Q: What does r²SCAN give for CoAl2 (P4/mmm)?
A: The density of states at the Fermi level is 0.45 per eV per atom.

Task: estimate the r²SCAN result for ordered Ba0.5Sr0.5NiAs2 (Amm2, No. 38).
Answer: density of states at the Fermi level 0.35 per eV per atom

Q: What does r²SCAN give for Mg2Sn2YZn (Pmc21, No. 26)?
A: The density of states at the Fermi level is 0.37 per eV per atom.

Q: What does r²SCAN give for Cu3GeMn2 (P63/mmc, No. 194)?
A: The density of states at the Fermi level is 0.34 per eV per atom.

Q: What does r²SCAN give for GeMoSi (P4/nmm, No. 129)?
A: The density of states at the Fermi level is 0.12 per eV per atom.

Task: estimate the r²SCAN result for HfInNb2 (Imm2, No. 44).
Answer: density of states at the Fermi level 1.03 per eV per atom

Q: What does r²SCAN give for PtSrZn4 (P-6m2, No. 187)?
A: The density of states at the Fermi level is 0.51 per eV per atom.

Task: estimate the r²SCAN result for HoIr3B2 (P6/mmm).
Answer: density of states at the Fermi level 0.28 per eV per atom

Q: What does r²SCAN give for AlCFeY2 (P4/mmm, No. 123)?
A: The density of states at the Fermi level is 0.44 per eV per atom.

Q: What does r²SCAN give for CoCuNi2 (P4/mmm, No. 123)?
A: The density of states at the Fermi level is 0.74 per eV per atom.

Task: estimate the r²SCAN result for La2Si2Sn (P4/mbm, No. 127).
Answer: density of states at the Fermi level 0.48 per eV per atom

Q: What does r²SCAN give for GePd6Sr2 (P-3m1, No. 164)?
A: The density of states at the Fermi level is 0.28 per eV per atom.

Task: estimate the r²SCAN result for Ni3TiZn2 (P4/mmm, No. 123).
Answer: density of states at the Fermi level 0.46 per eV per atom

Task: estimate the r²SCAN result for CuMg3Y2 (R-3m, No. 166).
Answer: density of states at the Fermi level 0.62 per eV per atom

Task: estimate the r²SCAN result for ScRh2Ge2 (I4/mmm).
Answer: density of states at the Fermi level 0.48 per eV per atom

Task: estimate the r²SCAN result for Fe5MoPt6 (Immm, No. 71).
Answer: density of states at the Fermi level 0.55 per eV per atom